Q: What does r2SCAN+rVV10 with HSE06 band edges give for the point defect Ta_{i} in cubic In3AlAs4 (No. 215) (chemically ordered alloy) (remark: a lower state may be missing; a charge may not be stable)?
A: The ZPL for capture of a valence-band hole (initial charge state +2) is 0.58 eV, the reorganisation energy λ for hole capture by a centre of charge +2 is 0.32 eV, the average phonon energy for hole capture in charge state +2 is 17 meV and the classical barrier ΔE_b for non-radiative hole capture in the +2 charge state is 0.05 eV.

Task: estimate the r2SCAN with HSE06 band edges result for the point defect P_{O} in tetragonal PTO (No. 99) (site 1b, first coordination shell 1 × Ti, average site–Ti distance 1.76 Å) (remark: this method missed its lab check on levels).
Answer: E_ZPL (electron capture, initial charge 0) 1.72 eV, reorganization energy for electron capture by the q = 0 defect 0.59 eV, average phonon energy for electron capture in charge state 0 46 meV, lower limit of the Huang-Rhys parameter for electron capture at q = 0 12.8, classical energy barrier to non-radiative electron capture by the defect in charge state 0 0.54 eV and PL FWHM (300 K, electron capture, initial charge 0) 0.46 eV

Q: What does hybrid DFT (HSE06) give for the point defect Cr_{Mo} in rhombohedral molybdenum disulphide (remark: this method missed its lab check on levels)?
A: The ZPL for capture of a valence-band hole (initial charge state -1) is 0.76 eV, the reorganisation energy λ for hole capture by a centre of charge -1 is 0.14 eV, the average phonon energy for hole capture in charge state -1 is 27 meV, the lower bound on the Huang–Rhys factor S for hole capture in charge state -1 is 5.3, the classical barrier ΔE_b for non-radiative hole capture in the -1 charge state is 0.66 eV and the emission peak energy for radiative hole capture in charge state -1 is 0.61 eV.

Task: estimate the r2SCAN with HSE06 band edges result for the point defect H_{i} in cubic magnesia (MgO) (No. 225).
Answer: ZPL for capture of a valence-band hole (initial charge state -1) 4.35 eV, reorganisation energy λ for hole capture by a centre of charge -1 1.91 eV, average phonon energy for hole capture in charge state -1 66 meV, lower bound on the Huang–Rhys factor S for hole capture in charge state -1 29.0, classical barrier ΔE_b for non-radiative hole capture in the -1 charge state 0.78 eV and emission linewidth at 300 K for hole capture by the -1 charge state 0.90 eV

Q: What does DD-RSH-CAM give for the point defect Zr_{Be} in wurtzite beryllia?
A: The ZPL for capture of a valence-band hole (initial charge state +1) is 6.38 eV, the reorganisation energy λ for hole capture by a centre of charge +1 is 1.24 eV, the average phonon energy for hole capture in charge state +1 is 105 meV, the lower bound on the Huang–Rhys factor S for hole capture in charge state +1 is 11.9, the classical barrier ΔE_b for non-radiative hole capture in the +1 charge state is 5.29 eV and the emission peak energy for radiative hole capture in charge state +1 is 5.13 eV.

Task: estimate the DD-RSH-CAM result for the point defect Au_{i} in tetragonal GeSi3 (No. 115) (chemically ordered alloy) (remark: a lower state may be missing; a charge may not be stable; this method missed its lab check on levels).
Answer: ZPL for capture of a valence-band hole (initial charge state 0) 0.68 eV, reorganisation energy λ for hole capture by a centre of charge 0 0.10 eV, average phonon energy for hole capture in charge state 0 19 meV, classical barrier ΔE_b for non-radiative hole capture in the 0 charge state 0.82 eV, emission peak energy for radiative hole capture in charge state 0 0.58 eV and emission linewidth at 300 K for hole capture by the 0 charge state 0.17 eV

Q: What does DD-RSH-CAM give for interstitial Mn in h-BN (P63/mmc) (remark: a lower state may be missing; this method missed its lab check on levels)?
A: The ZPL for capture of a valence-band hole (initial charge state +1) is 3.44 eV, the reorganisation energy λ for hole capture by a centre of charge +1 is 0.55 eV, the average phonon energy for hole capture in charge state +1 is 119 meV, the lower bound on the Huang–Rhys factor S for hole capture in charge state +1 is 4.6, the classical barrier ΔE_b for non-radiative hole capture in the +1 charge state is 3.81 eV and the emission peak energy for radiative hole capture in charge state +1 is 2.89 eV.

Task: estimate the r2SCAN with HSE06 band edges result for the point defect Li_{C} in cubic carbon (C) (No. 227).
Answer: E_ZPL (electron capture, initial charge 0) 2.79 eV, reorganization energy for electron capture by the q = 0 defect 0.15 eV, average phonon energy for electron capture in charge state 0 124 meV, lower limit of the Huang-Rhys parameter for electron capture at q = 0 1.2, classical energy barrier to non-radiative electron capture by the defect in charge state 0 11.50 eV and PL FWHM (300 K, electron capture, initial charge 0) 0.32 eV

Q: What does DD-RSH-CAM give for the point defect As_{O} in rhombohedral indium gallium zinc oxide (ZnInGaO4) (No. 160) (site 3a, local environment Ga: 1, Zn: 3, mean bond length at the site 1.98 Å) (remark: this method missed its lab check on levels)?
A: The ZPL for capture of a valence-band hole (initial charge state -1) is 3.54 eV, the reorganisation energy λ for hole capture by a centre of charge -1 is 0.75 eV, the average phonon energy for hole capture in charge state -1 is 54 meV, the lower bound on the Huang–Rhys factor S for hole capture in charge state -1 is 13.9, the classical barrier ΔE_b for non-radiative hole capture in the -1 charge state is 2.59 eV and the emission peak energy for radiative hole capture in charge state -1 is 2.79 eV.

Q: What does r2SCAN with HSE06 band edges give for the point defect Ru_{Zn} in sphalerite zinc(II) selenide?
A: The E_ZPL (electron capture, initial charge +1) is 1.30 eV, the reorganization energy for electron capture by the q = +1 defect is 0.29 eV, the average phonon energy for electron capture in charge state +1 is 21 meV, the lower limit of the Huang-Rhys parameter for electron capture at q = +1 is 13.9, the classical energy barrier to non-radiative electron capture by the defect in charge state +1 is 0.87 eV and the PL FWHM (300 K, electron capture, initial charge +1) is 0.30 eV.

Task: estimate the r2SCAN with HSE06 band edges result for the point defect Pt_{Si} in 4H-silicon carbide (No. 186) (site 2b, first coordination shell 4 × C, average site–C distance 1.89 Å).
Answer: E_ZPL (electron capture, initial charge +1) 1.80 eV, reorganization energy for electron capture by the q = +1 defect 0.30 eV, average phonon energy for electron capture in charge state +1 83 meV, lower limit of the Huang-Rhys parameter for electron capture at q = +1 3.6, classical energy barrier to non-radiative electron capture by the defect in charge state +1 1.90 eV and PL FWHM (300 K, electron capture, initial charge +1) 0.38 eV

Q: What does r2SCAN with HSE06 band edges give for the point defect Mg_{Hf} in monoclinic HZO (HfZrO4) (No. 4) (chemically ordered alloy)?
A: The E_ZPL (electron capture, initial charge 0) is 4.31 eV, the reorganization energy for electron capture by the q = 0 defect is 3.60 eV, the average phonon energy for electron capture in charge state 0 is 58 meV, the lower limit of the Huang-Rhys parameter for electron capture at q = 0 is 61.8 and the classical energy barrier to non-radiative electron capture by the defect in charge state 0 is 0.04 eV.

Task: estimate the DD-RSH-CAM result for the point defect Zn_{i} in monoclinic Al7BN8 (No. 8) (chemically ordered alloy) (remark: a lower state may be missing; the guest may have taken a host atom's site; this method missed its lab check on levels).
Answer: ZPL for capture of a valence-band hole (initial charge state +1) 3.44 eV, reorganisation energy λ for hole capture by a centre of charge +1 1.45 eV, average phonon energy for hole capture in charge state +1 89 meV, lower bound on the Huang–Rhys factor S for hole capture in charge state +1 16.2, classical barrier ΔE_b for non-radiative hole capture in the +1 charge state 0.69 eV and emission peak energy for radiative hole capture in charge state +1 1.99 eV

Q: What does r2SCAN with HSE06 band edges give for the point defect Nb_{Si} in silicon-I?
A: The ZPL for capture of a valence-band hole (initial charge state -1) is 0.71 eV.

Q: What does r2SCAN+rVV10 with HSE06 band edges give for the point defect Fe_{i} in orthorhombic GeAsSe (No. 52) (remark: a lower state may be missing)?
A: The E_ZPL (electron capture, initial charge +2) is 1.53 eV, the reorganization energy for electron capture by the q = +2 defect is 0.11 eV, the average phonon energy for electron capture in charge state +2 is 23 meV, the lower limit of the Huang-Rhys parameter for electron capture at q = +2 is 4.9, the classical energy barrier to non-radiative electron capture by the defect in charge state +2 is 4.51 eV and the PL FWHM (300 K, electron capture, initial charge +2) is 0.18 eV.

Q: What does hybrid DFT (HSE06) give for the point defect Mn_{Zr} in tetragonal zirconium dioxide (ZrO2) (No. 137) (remark: this method missed its lab check on levels)?
A: The E_ZPL (electron capture, initial charge -1) is 3.07 eV, the reorganization energy for electron capture by the q = -1 defect is 1.90 eV, the average phonon energy for electron capture in charge state -1 is 60 meV, the lower limit of the Huang-Rhys parameter for electron capture at q = -1 is 31.5, the classical energy barrier to non-radiative electron capture by the defect in charge state -1 is 0.18 eV and the PL peak position for radiative electron capture by the -1 charge state is 1.17 eV.

Q: What does r2SCAN with HSE06 band edges give for the point defect C_{O} in corundum-type gallium(III) oxide?
A: The ZPL for capture of a valence-band hole (initial charge state +2) is 2.45 eV, the reorganisation energy λ for hole capture by a centre of charge +2 is 1.12 eV, the average phonon energy for hole capture in charge state +2 is 82 meV, the lower bound on the Huang–Rhys factor S for hole capture in charge state +2 is 13.7, the classical barrier ΔE_b for non-radiative hole capture in the +2 charge state is 0.40 eV and the emission linewidth at 300 K for hole capture by the +2 charge state is 0.74 eV.

Q: What does DD-RSH-CAM give for Au on Si's site in β-Si3N4 (P63/m)?
A: The E_ZPL (electron capture, initial charge -1) is 4.01 eV, the reorganization energy for electron capture by the q = -1 defect is 0.72 eV, the average phonon energy for electron capture in charge state -1 is 97 meV, the classical energy barrier to non-radiative electron capture by the defect in charge state -1 is 3.75 eV, the PL peak position for radiative electron capture by the -1 charge state is 3.29 eV and the PL FWHM (300 K, electron capture, initial charge -1) is 0.64 eV.

Task: estimate the r2SCAN with HSE06 band edges result for the point defect W_{i} in cubic dysprosia (remark: a lower state may be missing; an unsure finite-size correction; a charge may not be stable).
Answer: ZPL for capture of a valence-band hole (initial charge state +2) 3.13 eV, reorganisation energy λ for hole capture by a centre of charge +2 0.85 eV, average phonon energy for hole capture in charge state +2 56 meV, lower bound on the Huang–Rhys factor S for hole capture in charge state +2 15.2, classical barrier ΔE_b for non-radiative hole capture in the +2 charge state 1.52 eV and emission linewidth at 300 K for hole capture by the +2 charge state 0.58 eV

Task: estimate the hybrid DFT (HSE06) result for the point defect Ni_{i} in zinc-blende aluminum arsenide (No. 216) (remark: a lower state may be missing; this method missed its lab check on levels).
Answer: E_ZPL (electron capture, initial charge +1) 1.13 eV, reorganization energy for electron capture by the q = +1 defect 0.38 eV, average phonon energy for electron capture in charge state +1 28 meV, lower limit of the Huang-Rhys parameter for electron capture at q = +1 13.3, classical energy barrier to non-radiative electron capture by the defect in charge state +1 0.38 eV and PL peak position for radiative electron capture by the +1 charge state 0.76 eV

Task: estimate the hybrid DFT (HSE06) result for the point defect Ga_{Si} in orthorhombic silicon carbodiimide nitride (Si2CN4) (No. 41) (remark: not checked against measurements).
Answer: E_ZPL (electron capture, initial charge 0) 5.19 eV, reorganization energy for electron capture by the q = 0 defect 0.65 eV, average phonon energy for electron capture in charge state 0 81 meV, lower limit of the Huang-Rhys parameter for electron capture at q = 0 8.0, classical energy barrier to non-radiative electron capture by the defect in charge state 0 7.90 eV and PL peak position for radiative electron capture by the 0 charge state 4.54 eV

Task: estimate the hybrid DFT (HSE06) result for the point defect Re_{W} in 2H-tungsten disulphide (No. 194).
Answer: ZPL for capture of a valence-band hole (initial charge state 0) 1.03 eV, reorganisation energy λ for hole capture by a centre of charge 0 0.26 eV, average phonon energy for hole capture in charge state 0 21 meV, lower bound on the Huang–Rhys factor S for hole capture in charge state 0 12.4, classical barrier ΔE_b for non-radiative hole capture in the 0 charge state 0.58 eV and emission peak energy for radiative hole capture in charge state 0 0.77 eV

Q: What does hybrid DFT (HSE06) give for Na on Al's site in MgAl2O4 spinel (Fd-3m)?
A: The E_ZPL (electron capture, initial charge -1) is 5.55 eV, the reorganization energy for electron capture by the q = -1 defect is 1.25 eV, the average phonon energy for electron capture in charge state -1 is 74 meV, the lower limit of the Huang-Rhys parameter for electron capture at q = -1 is 16.8, the classical energy barrier to non-radiative electron capture by the defect in charge state -1 is 3.70 eV and the PL peak position for radiative electron capture by the -1 charge state is 4.30 eV.

Task: estimate the r2SCAN with HSE06 band edges result for Bi replacing Al in InAl7N8 (Cm) (alloy with ordered site occupancy, 2a crystallographic site with 4 adjacent nitrogen atoms, 1.91 Å away on average).
Answer: E_ZPL (electron capture, initial charge +1) 2.27 eV, reorganization energy for electron capture by the q = +1 defect 0.62 eV, average phonon energy for electron capture in charge state +1 79 meV, lower limit of the Huang-Rhys parameter for electron capture at q = +1 7.9, classical energy barrier to non-radiative electron capture by the defect in charge state +1 1.08 eV and PL FWHM (300 K, electron capture, initial charge +1) 0.55 eV